According to r2SCAN with the gap of G₀W₀@r2SCAN, with independent particles, the magnesium palladium fluoride MgPdF$_6$ (space group R-3) (gap: G0W0, wavelength: 193, period: 100, width: 30, height: 150) has a real part of the film's complex refractive index at 193 nm of 1.80 and a 193 nm k value of the film of 0.22.